hydroxylated wurtzite ZnO(0001) surface with a bridging OH density of 5.6 nm⁻², reaction O-GaEt2* + H2O → O-GaEt(OH)* + C2H6 (co-reactant's ligand exchange; following O-H* + GaEt3 → O-GaEt2* + C2H6; the grafted Ga is bonded to one O and one OH of the surface), 1.08 nm² surface cell | RPBE//r2SCAN+rVV10 (remark: r2SCAN+rVV10 missed its lab check on barriers; a higher saddle may lie on the way; the barrier may be largely the molecule's release from another site; the polar slab has an unscreened field; the saddle covers only a later part of the step; the saddle covers only part of the step) | reverse barrier (from the adsorbed products): 1.66 eV
bare GaSb(110), etch step *SbH2 + *SbH → *Sb + SbH3(g) (SbH3 forming from SbH2 and a neighbouring SbH; once the site has reacted with 3 HCl), 1.58 nm² cell | r2SCAN+rVV10 (remark: not checked against measurements; other bonds change too; the initial surface may have a lower form; the path doesn't form the gaseous product) | reverse barrier (from the adsorbed products): 0.34 eV
OH-terminated a-InGaZnO4, 6.9 OH/nm², etch step *Zn + *OH + HF(g) + NH3(g) → *Zn-F + H2O(g) + NH3(g) (HF turning OH into H2O, with NH3 as the proton's relay, with its F going to Zn), 1.16 nm² surface cell | rev-vdW-DF2//r2SCAN+rVV10 (remark: not checked against measurements; a higher saddle may lie on the way; one patch of a glass that a learned potential made; the product is barely a minimum; the saddle covers only a later part of the step; the saddle covers only part of the step; the surface is metastable, as it has a lower form) | reverse barrier (from the adsorbed products): 0.00 eV
a Si dangling bond (backed by three Si) near the interface of SiO2 on Si0.75Ge0.25(001) strained to Si, 0.8 Å into the Si0.75Ge0.25 from interface 2, total charge 0, reaction: Si-F → bare Si + F in a nearby bond | HSE (remark: one path at one site in one model; the bonds that change differ from those named; the products have a lower arrangement; not checked against measurements) | reverse barrier: 0.19 eV | reaction energy (final less initial state): 2.37 eV
m-ZrO2(-111) carrying 2.3 terminal OH/nm², 2.3 bridging OH/nm² and 2.3 H2O/nm², reaction O-H* + Hf(NEtMe)4 → O-Hf(NEtMe)3* + HNEtMe (first ligand exchange), 1.33 nm² surface cell | r2SCAN+rVV10 (remark: this method missed its lab check on barriers; a higher saddle may lie on the way; the saddle covers only a later part of the step; the saddle covers only part of the step) | reverse barrier (from the adsorbed products): 0.74 eV
near-interface Si dangling-bond defect backed by one Si and two O in SiO2 on Si(111), 1.4 Å into the amorphous SiO2 from interface 1, total charge 0, reaction: Si• + NH3 → Si-NH2 + H | r2SCAN+rVV10 (remark: one path at one site in one model; the bonds that change differ from those named; the released atom ends up bonded, not free; only one step of a longer route, starting from an intermediate; not checked against measurements) | reverse barrier: 0.25 eV
Si0.5Ge0.5(100)-(2×1), with one H on each dimer atom, reaction Si-H* + SiH2(NEt2)2 → Si-SiH2(NEt2)* + HNEt2 (ligand exchange on a hydrogen-ended surface), 1.22 nm² cell | r2SCAN+rVV10 (remark: not checked against measurements; a higher saddle may lie on the way; a lower path may exist; one random arrangement of the alloy; the by-product is still bonded; the saddle covers only part of the step) | reverse barrier (from the adsorbed products): 0.42 eV
Ge(100)-(2×1):Br with one Br per dimer atom, etch step (*Ge)GeBr3 + HCl(g) → *GeH + GeBr3Cl(g) (HCl breaking the last Ge-Ge back bond; once the site has reacted with 2 Br2), 1.28 nm² surface cell | RPBE//r2SCAN+rVV10 (remark: r2SCAN+rVV10 missed its lab check on barriers; a barrierless path may exist; a higher saddle may lie on the way; includes the strain of a crowded layer; may include the relief of strain in an etched pit; other bonds change too; the saddle covers only a later part of the step; the saddle covers only part of the step) | reverse barrier (from the adsorbed products): 2.76 eV